With DFT (PBE), we obtain for FeCo5Pt6 in Cmmm (+3% biaxial strain in the (001) plane, other dimensions held) a net magnetic moment of 1.24 μB/atom.

Calculations on MnZn2P2O9 in I4cm with PBE+U yield a net magnetic moment of 0.21 μB/atom.